DFT results

LiCdAlTe₃ in Cm / r2SCAN50 / computed VBM–CBM gap 4.51 eV